Task: estimate the PET-OMat-S (machine-learned potential) result for Ni3Co3WTa (space group #38).
Answer: lowest zone-centre optic mode frequency (negative when imaginary) 96.26 cm-1

Task: estimate the PET-OMat-S (machine-learned potential) result for K2ScH5 (space group P4/mmm).
Answer: lowest zone-centre optic mode frequency (negative when imaginary) -104.5 cm-1

Task: estimate the MACE-MPA-0 (machine-learned potential) result for RuPtF6 (space group #149).
Answer: lowest zone-centre optic mode frequency (negative when imaginary) 79.98 cm-1

Q: What does PET-OMat-S (machine-learned potential) give for Sc2BeSiN4 (space group #121)?
A: The lowest zone-centre optic mode frequency (negative when imaginary) is 186.2 cm-1.

Q: What does PET-OMAD-S (machine-learned potential) give for Cu2Sr2SiGe3 (space group #38)?
A: The lowest zone-centre optic mode frequency (negative when imaginary) is 48.92 cm-1.

Task: estimate the DFT (LDA) result for IrFeCaGe2 (space group #119).
Answer: lowest zone-centre optic mode frequency (negative when imaginary) 110.8 cm-1

Task: estimate the DFT-PBEsol result for Co2NiTi (space group #123).
Answer: lowest zone-centre optic mode frequency (negative when imaginary) 196.3 cm-1

Task: estimate the DFT-PBEsol result for SrMgGe4 (space group P6/mmm).
Answer: lowest zone-centre optic mode frequency (negative when imaginary) -44.18 cm-1

Q: What does EAM (force field) give for Ni7Ta (space group #12)?
A: The lowest zone-centre optic mode frequency (negative when imaginary) is 113.3 cm-1.

Task: estimate the rVV10 result for C4H5NO4Te (space group #2).
Answer: lowest zone-centre optic mode frequency (negative when imaginary) 59.16 cm-1

Q: What does r2SCAN+D3(BJ) give for CS2 (space group P42/mnm) (at 0.5 GPa)?
A: The lowest zone-centre optic mode frequency (negative when imaginary) is 63.46 cm-1.

Q: What does PET-OMat-S (machine-learned potential) give for HgZnSi2P4 (space group #82)?
A: The lowest zone-centre optic mode frequency (negative when imaginary) is 66.92 cm-1.

Task: estimate the DFT-HSE06 result for In4Pt6CaSr (space group #191).
Answer: lowest zone-centre optic mode frequency (negative when imaginary) -74.92 cm-1

Q: What does vdW-DF give for Al3Ni (space group #47) (ε_biax = +1.6% in the (001) plane, all other strains zero)?
A: The lowest zone-centre optic mode frequency (negative when imaginary) is 86.85 cm-1.

Task: estimate the DFT-PBEsol result for Ag2Hg5V (space group #139).
Answer: lowest zone-centre optic mode frequency (negative when imaginary) 43.21 cm-1

Task: estimate the r2SCAN+D3(BJ) result for C5FeO5 (space group #15) (4.5 GPa).
Answer: lowest zone-centre optic mode frequency (negative when imaginary) 40.66 cm-1

Q: What does r2SCAN+D3(BJ) give for C4H10Br2CuN10 (space group P-1)?
A: The lowest zone-centre optic mode frequency (negative when imaginary) is 58.09 cm-1.

Task: estimate the MACE-MPA-0 (machine-learned potential) result for SrMgS2 (space group Pmmn).
Answer: lowest zone-centre optic mode frequency (negative when imaginary) 61.02 cm-1

Task: estimate the DFT-HSE06 result for AgCu2Pd (space group #123).
Answer: lowest zone-centre optic mode frequency (negative when imaginary) 100.6 cm-1

Q: What does DFT-PBEsol give for NpCo2Ge2 (space group I4/mmm)?
A: The lowest zone-centre optic mode frequency (negative when imaginary) is 112.1 cm-1.

Q: What does SevenNet-0 (machine-learned potential) give for ZnHg2Te3 (space group #71)?
A: The lowest zone-centre optic mode frequency (negative when imaginary) is -71.42 cm-1.

Task: estimate the HSE06+D3(BJ) result for C2N4O4S3 (space group C2/c) (at 3 GPa).
Answer: lowest zone-centre optic mode frequency (negative when imaginary) 53.33 cm-1

Task: estimate the HSE12s result for AlSr3 (space group #123).
Answer: lowest zone-centre optic mode frequency (negative when imaginary) 55.49 cm-1

Task: estimate the SevenNet-l3i5 (machine-learned potential) result for Mg2PdGaO6 (space group R3).
Answer: lowest zone-centre optic mode frequency (negative when imaginary) 166.4 cm-1